Calculated properties

free-standing (11-20) film of 4 cation layers cut from hexagonal (P-3m1) La2O3, indexed on a 3.9 × 3.9 × 6.1 Å cell, bare | r2SCAN+rVV10 (remark: not checked against measurements; the k-mesh can miss a band edge) | mean ionization potential (IP) of the top and bottom surfaces: 4.14 eV | χ (mean of both faces): 0.96 eV | calculated band-gap energy (counting any surface states): 3.17 eV
a shorted capacitor of polar (Pca21) Hf0.5Zr0.5O2 (001) between O-ended RuO2(100) electrodes, 8 cation planes thick, ordered alloy, rutile RuO2 strained to fit the film, abrupt single-domain model, polarization counted from cubic fluorite, polarized from bottom to top, with one O moved from the film's outermost layer into the electrode at the top interface, one per 79 Å², neutral cell, planes counted from the interface that the polarization points away from | r2SCAN+rVV10 (remark: not checked against measurements; the moved atom left the layer that it was put in; the defect is spread over several sites; the film became distorted at an interface) | defect-induced band-edge shift in cation plane 7 (referenced to EF): -0.27 eV | defect-induced band-edge shift in cation plane 8 (referenced to EF): -0.26 eV
bare Mo(110) versus bare amorphous Al2O3, initial uptake of MoCl5 after the inhibitor (dimethylamino)trimethylsilane (100 Pa; a full layer wherever it stays), precursor at 10 Pa | transition-state theory on rev-vdW-DF2//r2SCAN+rVV10 (no better than guessing on published processes) (remark: this method missed its lab check on sticking probabilities; first steps on ideal surfaces, not a film's selectivity; one patch of a glass that a learned potential made; the limits are for a further step that takes 1 s or no time; this approach missed its lab check on selectivity; uptake on Mo(110) may be too high) | lower limit of log10 of the uptake rate on Mo(110) over that on bare Al2O3 (250 °C): 0.1 | lower limit of log10 of the uptake rate on Mo(110) over that on bare Al2O3 (400 °C): 0.8 | lower limit of log10 of the uptake rate on Mo(110) over that on bare Al2O3 (550 °C): 0.0 | upper limit of log10 of the uptake rate on Mo(110) over that on bare Al2O3 (250 °C): 6.7 | upper limit of log10 of the uptake rate on Mo(110) over that on bare Al2O3 (400 °C): 9.2 | upper limit of log10 of the uptake rate on Mo(110) over that on bare Al2O3 (550 °C): 1.1
an O vacancy holding one H in amorphous InGaZnO4 of low density (4.75 g/cm³), mean over sites, Fermi level at the conduction band minimum, against ½O2 and ½H2 | HSE06 hybrid DFT (remark: a learned potential made the glass; not checked against measurements; some of its traps are shallow in r2SCAN, and may ionise in a larger cell) | E_form, charge state -1: 3.96 eV
CaPtSn in Pnma, r2SCAN structure, axes b < a < c | HSE06 hybrid DFT | ballistic conductance per unit area across the (111) plane: 0.381 ×10¹⁵ S/m²
baddeleyite-type HfO2, defect pair of carbon substituting for oxygen and the hydrogen interstitial, charge +3, at a 3-fold site of O, C1 symmetry, local vibrational mode: the highest of 5, mainly a stretch of C-H | r2SCAN meta-GGA | H→D isotope shift of the defect's harmonic vibrational frequency: -850.3 cm⁻¹ | H/D wavenumber ratio in the harmonic approximation on deuteration of the defect: 1.366 | ¹²C→¹³C isotope shift of the harmonic frequency for the defect's C atom: -8.3 cm⁻¹
GaF3(01-12) with one added GaF3 unit, reaction GaCl* + 2 F* → GaF2Cl(g) at the added Ga atom (originally bonded to 6 F), 2.01 nm² cell | ωB97M-V//r2SCAN+rVV10 (remark: not checked against measurements) | desorption energy of the etching product: 2.73 eV
the reaction CHCHCHC* → CCHCHC* + H* on Si-terminated C54-TiSi2(111) | harmonic transition-state theory on r2SCAN+rVV10//rev-vdW-DF2 (remark: the same calculation in rev-vdW-DF2 missed its lab check on barriers; the surface itself rearranges) | log10 kf(200 °C) in s⁻¹: 3.0 | log10 kf(300 °C) in s⁻¹: 4.9 | log10 kf(400 °C) in s⁻¹: 6.2 | 300 °C reverse rate constant per site at unit coverages, log10(k/s⁻¹): 6.5
zirconium silicide ZrSi2 in #63, random substitution of silicon by zirconium, 5.9 per 100 lattice sites, or 9% of the Si sites | DFT (PBEsol) (remark: the lattice partly rebuilt itself on relaxing) | density of states at the Fermi level: 0.33 states/(eV atom)
interstitial H near the interface of pseudomorphic Si0.75Ge0.25 on Si(001), 8.3 Å into the Si0.75Ge0.25 from interface 1, bonded to 2 Si at charge +1, bonded to 1 Si at charge -1 | TASK (remark: one site in one model; a metastable level in HSE06; the same calculation in HSE06 missed its lab check) | +1/0 CTL relative to the Si0.75Ge0.25 VBM: 0.54 eV | 0/-1 CTL relative to the Si0.75Ge0.25 VBM: 0.14 eV
complex of one oxygen vacancy and 2 hydrogen atoms near the a-Al2O3/a-InGaZn4O7 interface, 1.9 Å into the amorphous Al2O3 from interface 1 | HISS (remark: one site in one model; a lower structure may be missing; not checked against measurements) | total detachment energy of 2 H to free atoms at unchanged charge state +2: 4.29 eV | binding energy of 2 H relative to free atoms (positive = bound), with the Fermi level at the conduction band minimum of amorphous InGaZn4O7: 4.29 eV
PbTiO3 perovskite, (001) film at -1% biaxial strain, space group Cm, pseudocubic axes a ≤ b, single domain at 0 K and fixed strain | DFT (PBEsol) (remark: the same calculation in r2SCAN+rVV10 missed its lab check; functionals disagree over twofold along one direction; functionals give different space groups; the cell is polar, so this may be a frozen ferroelectric's response) | lowest principal static dielectric constant: 37.0 | intermediate principal static dielectric constant: 299 | maximum principal static relative permittivity: 329